DFT results

| Formula | System | Method | Remark | Result |
|---|---|---|---|---|
| α-cristobalite SiO2(101) with 4.9 single silanols per nm² | Si atom (in Cl4H2NSi2; bonded to 3 Cl and Si) of the adsorbed product of the step O-Si(SiCl3)Cl2* + NH3 → O-Si(SiCl3)Cl(NH2)* + HCl (earlier: Si2Cl6 binds at O-H and loses Cl as HCl; SiCl3 = trichlorosilyl), coverage 0.61 per nm² | HSE06 ΔSCF on r²SCAN+rVV10 geometries | not checked against measurements; the product may have lower forms | Si 2p3/2 binding energy minus that of Si bonded to 3 Cl and Si in gaseous Si2Cl6 -0.40 eV |
| bare Cu2O(111) | ordered monolayer of the carboxylic acid C5H10O2 (R-COOH → RCOO* + H*, R = butyl, H* on a surface anion) | BEEF-vdW on rev-vdW-DF2 geometries | not checked against measurements; a non-stoichiometric surface may be more stable; a small difference, which magnifies errors; at one density or more, not every molecule is bonded to the surface; at one density or more, protons moved, so the layer isn't quite the equation's product; at one density or more, includes a rearrangement of the surface | ΔE per added molecule (3.23 → 4.84 molecules/nm², ΔE < 0 favorable) -0.9 eV |
| aqueous-phase scission of the aluminum–oxygen bond in Al(OH)2(H2O)-OAl(OH)2(H2O) (a molecular model for Al2O3) by the H2PO4⁻ ion | 3 further explicit waters, etchant at 1 mol/L, a path on which the metal first binds the new group | ωB97M-V/C-PCM//B3LYP-D4 | this method missed its lab check; includes the metal's uptake of water; the metal may hold too few waters; forms with a further bridge, which can be much lower, were left out | Gibbs free energy of the reactant complex relative to the separated reactants at 25 °C -26.0 kJ/mol; Gibbs energy of activation Δ‡G for TS1 measured from the isolated reactants (formation of the Al-O bond, 25 °C) -23.9 kJ/mol; ΔG(separated reactants → intermediate) at 25 °C, with the bond still intact and a new ligand other than water on the metal -67.1 kJ/mol; relative free energy of TS2 at 25 °C (Al-O cleavage, separated reactants taken as zero) -26.8 kJ/mol; Gibbs free energy of the product complex relative to the separated reactants at 25 °C -47.8 kJ/mol |
| gaseous MnMe(CO)3⁻ | doublet, anion of: tricarbonyl(methyl)manganese | ωB97X-D3(BJ) | - | minimum center–ligand bond length r(Mn–C) 1.785 Å; largest Mn–C separation between centre and ligand 2.063 Å; smallest carbon–manganese–carbon angle 91 °; θ_max(C–Mn–C) 155 ° |